Calculations on Sc2ZnN2F2 (#216) with PBE yield a B_0 of 98 GPa. With PBEsol, we obtain for AlCdTi4C2 (#187) a B_0 of 137 GPa. Calculations on Cd2Hg3ZnSe3Te3 (Cm) with Stillinger-Weber (force field) yield a B_0 of 50 GPa. With PBEsol, we obtain for PbAu2 (#141) a B_0 of 106 GPa. Calculations on CdZn5Te3Se3 (Cm) with Stillinger-Weber (force field) yield a B_0 of 66 GPa. With MACE-MPA-0 (machine-learned potential), we obtain for luzonite AlGa3As4 (P-43m) a B_0 of 69 GPa. With PET-OMat-S (machine-learned potential), we obtain for InSc2Y2N5 (#139) a B_0 of 163 GPa. Calculations on Be5Hf (P6/mmm) with PET-OMAD-S (machine-learned potential) yield a B_0 of 118 GPa. Calculations on RhRu (#123) with PBEsol+D3(BJ)-ATM yield a B_0 of 340 GPa. With PBE+D3(BJ), we obtain for Sn3GeS8 (#121) a B_0 of 29 GPa. Calculations on CdAsSe3 (#148) with optB88-vdW yield a B_0 of 33 GPa. With PBE, we obtain for scandium orthoaluminate (ScAlO3) (#148) a B_0 of 197 GPa. As measured, ScAlO3 (orthorhombic perovskite, Pnma) has a bulk modulus of 232 GPa (298 K).